RuRhCo2Al4 (I4/mmm) (-1.5% biaxial strain in the (001) plane) was studied in LDA, where its density of states within about 0.2 eV of the Fermi level equals 0.281 states/eV per atom.

Within r²SCAN, tetragonal Cd2PbS3 (I4/mmm) (in the Cd2HgS3 lattice) is found to have a density of states within about 0.2 eV of the Fermi level of 0.071 states/eV per atom.